DFT results

formula, case, theory, remark, result
Si3N4 on the polar faces of Al0.25Ga0.75N, N atom (bonded to 3 Ga at 1.86 to 1.87 Å; 5.6 Å from the defect's centre; 0.8 Å into the Al0.25Ga0.75N from the interface at the N face (000-1) of Al0.25Ga0.75N) at an N vacancy (charge -1; 1.4 Å into the amorphous Si3N4 from the interface at the N face (000-1) of Al0.25Ga0.75N) in a stack, r2SCAN ΔSCF on HSE06 geometries, atoms' shifts narrowly missed their lab check; one small model of the interface; not converged with the cell's size, N 1s core-level shift relative to the mean binding energy inside defect-free Al0.25Ga0.75N -1.11 eV
clean Ru(0001) surface, "N atom (in C4H12N2Ti; bonded to 2 C and Ti) of the adsorbed product of the step Ti(NMe2)3* → Ti(NMe2)2* + NMe2* (earlier: Ti(NMe2)4 dissociates at its bond to NMe2), coverage 0.99 per nm²", PBEsol ΔSCF on r2SCAN+rVV10 geometries, not checked against measurements; the product may have lower forms; the hole is probably overscreened in this small cell, "Fermi-referenced N 1s BE plus the adsorbate-free surface's work function, minus the 1s BE of nitrogen bonded to 2 C and Ti in gas-phase TDMAT 0.05 eV"